First-principles data

formula	space group	system	functional	result
PtCoGe	-	(010) film, about 9 Å thick (on the ordered crystal's own axes), with Ni for the outermost Co	r2SCAN meta-GGA	magnetization M 0.3 μ_B/atom
HfZrCGe	P6̄m2, no. 187	Vac_Hf⁰ center, 32-site supercell	r2SCAN meta-GGA	density of states within about 0.4 eV of the Fermi energy 0.296 states/eV per atom
Rb₅H₃Cl₂	C2/m, no. 12	-	PET-OMAD-S+D3(BJ) (machine-learned potential)	G_VRH 8.94 GPa; Hill-averaged Young's modulus 22.54 GPa; Hill-averaged Poisson ratio 0.260; longitudinal acoustic velocity (polycrystalline average) 3.040 km s⁻¹; isotropic aggregate VS 1.731 km s⁻¹; ΘD (elastic) 188.9 K
HfZr₃CN₃	P4mm, no. 99	(110) surface plane, film 9.1 angstroms in thickness	r2SCAN meta-GGA	surface energy per unit area 1.6 J/m²